When AuCu4Ag [F-43m] is calculated with PET-OMat-S (machine-learned potential), the Voigt–Reuss–Hill shear modulus is 38.83 GPa, the polycrystalline Young's modulus (Hill) is 105.5 GPa, the stiffness matrix element C11 is 162.4 GPa, the stiffness matrix element C12 is 104.8 GPa, the stiffness matrix element C44 is 47.42 GPa and the Poisson's ratio (Voigt–Reuss–Hill average) is 0.358. We ran PET-MAD-S 1.6 (machine-learned potential) on TlLi₂I₃ [P4̄m2] and found that its Voigt–Reuss–Hill shear modulus is 6.21 GPa, its polycrystalline Young's modulus (Hill) is 16.52 GPa, its stiffness matrix element C11 is 28.36 GPa, its stiffness matrix element C12 is 7.88 GPa, its stiffness matrix element C13 is 11.71 GPa and its stiffness matrix element C33 is 26.31 GPa. When AuPS₂ [Cm] is calculated with DFT (LDA), the Voigt–Reuss–Hill shear modulus is 25.61 GPa, the polycrystalline Young's modulus (Hill) is 66.05 GPa and the Poisson's ratio (Voigt–Reuss–Hill average) is 0.289. When CaAg2GeS4 [I222] is calculated with DFT-PBEsol, the Voigt–Reuss–Hill shear modulus is 12.23 GPa, the polycrystalline Young's modulus (Hill) is 33.87 GPa, the Poisson's ratio (Voigt–Reuss–Hill average) is 0.384, the vL (polycrystal) is 3.792 km s⁻¹, the polycrystalline shear wave velocity is 1.645 km s⁻¹ and the Debye temperature from elastic constants is 200.6 K. We ran DFT-PBEsol on Cd2Sn2P3Sb [C2] and found that its Voigt–Reuss–Hill shear modulus is 25.82 GPa, its polycrystalline Young's modulus (Hill) is 67.35 GPa, its Poisson's ratio (Voigt–Reuss–Hill average) is 0.304, its vL (polycrystal) is 4.205 km s⁻¹, its polycrystalline shear wave velocity is 2.231 km s⁻¹ and its Debye temperature from elastic constants is 247.2 K. When Ti₈CN [Fm3̄m] is calculated with PET-MAD-S 1.6 (machine-learned potential), the Voigt–Reuss–Hill shear modulus is 63.34 GPa, the polycrystalline Young's modulus (Hill) is 167.7 GPa, the highest phonon frequency at q = 0 for the cell used in the calculation is 605.5 1/cm, the E_mix (ref. Ti₄N and Ti₄C, both Pm3̄m) is -1.885 meV/atom, the Poisson's ratio (Voigt–Reuss–Hill average) is 0.324 and the vL (polycrystal) is 7.257 km s⁻¹. We ran PET-OMAD-S (machine-learned potential) on ordered Ba₀.₂₅Sr₀.₇₅GaSi [P6̄m2] and found that its Voigt–Reuss–Hill shear modulus is 39.55 GPa, its polycrystalline Young's modulus (Hill) is 93.87 GPa, its stiffness matrix element C11 is 120.0 GPa, its stiffness matrix element C12 is 32.39 GPa, its stiffness matrix element C13 is 21.51 GPa and its stiffness matrix element C33 is 73.79 GPa. When Pb₂CaBr₂Cl₄ [Cm] is calculated with rVV10, the Voigt–Reuss–Hill shear modulus is 8.15 GPa, the polycrystalline Young's modulus (Hill) is 21.56 GPa, the highest phonon frequency at q = 0 for the cell used in the calculation is 238.3 1/cm, the E_mix (ref. CaPb₂Br₆ and CaPb₂Cl₆, both C2/m) is 2.208 meV/atom, the Poisson's ratio (Voigt–Reuss–Hill average) is 0.322 and the vL (polycrystal) is 2.637 km s⁻¹.